clean copper (111) surface, HfCl4 adsorbed on a full inhibitor layer of pyrrole (bound by pyrrole → C4H4N* + ½ H2; 4.0 per nm²), less one molecule per cell,, 1.48 nm² cell
functional: r2SCAN+rVV10
remark: the inhibitors move aside, over an unknown barrier
nearest-neighbour distance from the molecule's Cl to surface Cu: 2.34 Å
minimum interatomic distance between Hf of the adsorbed molecule and N of the inhibitor layer: 2.33 Å
z-position of the precursor Hf relative to the top heavy atom of the undisturbed layer: -0.3 Å
total Bader charge of the adsorbed molecule: -0.05 e